Computed values

Compound  System  Method  Remark  Result
the reaction Si2H6* → SiH3SiH2* + H* on Co/Si-terminated CoSi(100) precovered with 1.9 (EtCp) per nm²  1.56 nm² cell  optB88-vdW//rev-vdW-DF2  the same calculation in rev-vdW-DF2 missed its lab check on clean surfaces' barriers  ETS − E(separately adsorbed products) 0.62 eV; saddle-point energy with respect to the gaseous reactant -1.92 eV
RhCl(CO)* → RhCl* + CO* on Rh(211) with 5.6 CO/nm² preadsorbed  surface cell area 1.07 nm²  rev-vdW-DF2  this method missed its lab check on clean surfaces' barriers; the saddle has no imaginary mode on a rigid slab; the saddle is mainly another motion than the bond's breaking  ETS − E(separately adsorbed products) 0.15 eV; change in apparent activation energy relative to the clean surface, both measured from the gas phase 0.41 eV